Simulation summary

a collision-limit estimate on ωB97M(2)//PBE0-D3(BJ) predicts that the gas-phase reaction Al(guan)3 → Al(guan)2 + guan (guan: N,N'-diisopropyl-2-dimethylamidoguanidinato) (remark: not checked against measurements) has a log10 of an upper bound on the high-pressure rate constant in s⁻¹ (200 °C) of -25.3, a log10 of an upper bound on the high-pressure rate constant in s⁻¹ (300 °C) of -16.9 and a log10 of an upper bound on the high-pressure rate constant in s⁻¹ (400 °C) of -11.1.
PBEsol + Boltzmann transport predicts that hcp Ca [P63/mmc] has a phonon-limited resistivity at 295 K (along a) of 9.03 μΩ cm, a phonon-limited resistivity at 295 K (along c) of 7.42 μΩ cm and a phonon-limited resistivity at 295 K (averaged over directions) of 8.42 μΩ cm.
PBE0-D3(BJ) predicts that the gas-phase reaction SiF2 → SiF + F has a reaction enthalpy at 298 K of 621.4 kJ/mol and a reaction entropy at 298 K and 1 bar of 128 J/(mol K).
r2SCAN meta-GGA gives an O atom (bonded to 1 In, 1 Ga and 1 Zn; 3.24 Å from the defect) at an O vacancy holding one H (charge -1; as H on metal; the missing O was bonded to 1 In, 1 Ga and 1 Zn; nearest metals Zn at 1.8 Å, In at 1.8 Å, In at 2.8 Å, In at 2.9 Å and Ga at 3.1 Å) in a-In–Ga–Zn–O with cation ratio In:Ga:Zn = 4:2:3 (remark: such values missed their lab check; a learned potential made the glass; metals trap two of the electrons, and in HSE06 such forms are almost never as stable as charge +1) a quadrupole coupling C_Q of ¹⁷O of 3.99 MHz and a field-gradient asymmetry η of 0.30.
HSE06 on r²SCAN geometries predicts that an O atom (bonded to 2 In and 2 Zn; 2.61 Å from the defect) at an O vacancy holding two H (charge +2; as one H on metal and a hydroxyl; the missing O was bonded to 1 In and 2 Ga; nearest metals Ga at 1.9 Å, Ga at 2.1 Å, In at 2.3 Å, Zn at 2.9 Å and Zn at 3.1 Å) in amorphous InGaZnO4 (remark: such values missed their lab check; a learned potential made the glass; includes a lasting rearrangement of the glass) has a quadrupole coupling C_Q of ¹⁷O of -2.94 MHz.
transition-state theory on r²SCAN+rVV10 gives the reaction Ru(chd)(CO)3 → Ru(chd)(CO)2* + CO* (Ru(chd)(CO)3 = tricarbonyl(1,3-cyclohexadiene)ruthenium) at a full inhibitor layer of (dimethylamino)trimethylsilane (bound by SiMe3(NMe2) → SiC5H14N* + ½ H2; 1.9 per nm²) on clean (0001) facet of Ru (10 Pa gas pressure, 1.57 nm² cell) (remark: not checked against measurements; from a constrained structure, not a true saddle; the inhibitors move aside, over an unknown barrier; the rate leaves out the wait in a deeper state, so may be far too fast; the top may be a constrained point on the way into the layer; with estimated vibrations) a log10 of the net rate per site in s⁻¹, ignoring competing reactions (150 °C) of 3.3, a log10 of the net rate per site in s⁻¹, ignoring competing reactions (250 °C) of 2.3 and a log10 of the net rate per site in s⁻¹, ignoring competing reactions (350 °C) of 1.6.
r2SCAN meta-GGA predicts that Mg,O-codoped wurtzite GaN with 2.08% of the cation sites occupied by Mg and 2.08% of the anion sites by O (zero external stress, random alloy modelled by one Ga47MgN47O SQS, no domain walls) (remark: not checked against measurements) has a piezoelectric constant e33 of 0.75 C/m², a piezoelectric constant e31 of -0.42 C/m², a piezoelectric constant e15 of -0.29 C/m² and a piezoelectric constant e31,f of a clamped film of -0.60 C/m².
rev-vdW-DF2 predicts that the reaction CH2OH* → CHOH* + H* on W(110) (remark: this method missed its lab check) has an activation barrier from the adsorbed reactant of 0.50 eV.